HSE06@PBE run on calcium carbonate in Pnma finished: calculated lowest direct bandgap = 7.008 eV